DFT results

According to DFT (r2SCAN), ilmenite-type magnesium metastannate has a formation energy per atom of -2.35 eV per atom. At the DFT-PBEsol level, V$_{4}$SnGe$_{3}$H$_{4}$ in P-6m2 shows a formation energy per atom of -0.20 eV per atom.